Within DFT (PBE), a (0 0 1)-oriented BaAg2SnSe4 surface (I222, #23) (12.9 Å film) is found to have a specific surface energy of 0.2 J/m².

a (11-20)-oriented Pb3Cd2SeTe4 surface (R-3m, #166) (6.6 Å film) was studied in DFT (PBEsol), where its specific surface energy equals 0.4 J/m².

a (11-20)-oriented GaAlP2 surface (P3m1, #156) (5.8 Å film) was studied in SevenNet-0+D3(BJ) (machine-learned potential), where its specific surface energy equals 1.0 J/m².

Within PET-MAD-S 1.6 (machine-learned potential), a (1 0 0)-oriented ZrTa5C6 surface (C2/m, #12) (9.6 Å film) is found to have a specific surface energy of 3.7 J/m².

a (1 0 0)-oriented LuZrAu4 surface (C2/m, #12) (13.3 Å film) was studied in DFT (r2SCAN) (remark: doubtful: it includes the strain energy of another functional's geometry), where its specific surface energy equals 1.6 J/m².

Within PET-OMat-S (machine-learned potential), a (0001)-oriented delta-Al3Ni2 surface (4.9 Å film) is found to have a specific surface energy of 1.6 J/m².

a (10-10)-oriented epsilon-tantalum nitride surface (P-62m, #189) (16.5 Å film) was studied in DFT (PBE) (remark: doubtful: it includes the strain energy of another functional's geometry), where its specific surface energy equals 2.7 J/m².

Within DFT (PBE), a (1 0 0)-oriented titanium orthosilicate surface (Cmmm, #65) (12.6 Å film) is found to have a specific surface energy of 0.5 J/m².

The (11-20) surface of PbCdTe2 (R-3m) (9.0 Å film) was studied in PET-MAD-S 1.6 (machine-learned potential), where its specific surface energy equals 0.2 J/m².

a (11-20)-oriented In3NAs2 surface (P3m1, #156) (6.0 Å film) was studied in DFT (PBEsol), where its specific surface energy equals 0.5 J/m².

Within DFT (PBEsol), the (11-20) surface of Ge4Si3C (R3m) (5.6 Å film) is found to have a specific surface energy of 0.7 J/m².

Within DFT (PBEsol), the (110) surface of NbTe4 (P4/mcc) (14.0 Å film) (remark: doubtful: it includes the strain energy of another functional's geometry) is found to have a specific surface energy of 0.3 J/m².

Within r2SCAN+rVV10, a (1 0 0)-oriented IrCoGeSi surface (P21, #4) (9.2 Å film) (remark: doubtful: it includes the strain energy of another functional's geometry) is found to have a specific surface energy of 2.0 J/m².

Within DFT (PBEsol), the (110) surface of TiFeSb (F-43m) (8.3 Å film) is found to have a specific surface energy of 1.7 J/m².

Within PBE+D3, a (11-20)-oriented CuAlNCl surface (P3m1, #156) (9.7 Å film) (remark: doubtful: it includes the strain energy of another functional's geometry) is found to have a specific surface energy of 1.2 J/m².

a (11-20)-oriented MgZnSSe surface (P3m1, #156) (12.1 Å film) was studied in DFT (r2SCAN), where its specific surface energy equals 0.4 J/m².

Within SevenNet-l3i5 (machine-learned potential), a (1 1 0)-oriented TiNiCu surface (I4mm, #107) (6.5 Å film) is found to have a specific surface energy of 1.4 J/m².

Within SevenNet-0 (machine-learned potential), a (11-20)-oriented HgCd2ZnO4 surface (P3m1, #156) (5.2 Å film) is found to have a specific surface energy of 0.5 J/m².

Within BLYP, a (11-20)-oriented PdPtSbBi surface (P3m1, #156) (6.3 Å film) (remark: doubtful: it includes the strain energy of another functional's geometry) is found to have a specific surface energy of 0.5 J/m².

a (0 1 0)-oriented TiTaAl6 surface (C2/m, #12) (3.8 Å film) was studied in DFT (PBE) (remark: doubtful: it includes the strain energy of another functional's geometry), where its specific surface energy equals 2.0 J/m².

a (11-20)-oriented AlB3N4 surface (P3m1, #156) (6.8 Å film) was studied in LAK (remark: doubtful: it includes the strain energy of another functional's geometry), where its specific surface energy equals 1.0 J/m².

a (1 0 0)-oriented Au3Bi surface (Pmmn, #59) (11.6 Å film) was studied in DFT (PBE), where its specific surface energy equals 0.6 J/m².

a (1 0 0)-oriented B31 nickel monosilicide surface (15.3 Å film) was studied in PBE+D2 (remark: doubtful: it includes the strain energy of another functional's geometry), where its specific surface energy equals 2.7 J/m².

a (1 0 0)-oriented Co2NiSi6 surface (Immm, #71) (5.6 Å film) was studied in MACE-MPA-0 (machine-learned potential), where its specific surface energy equals 1.5 J/m².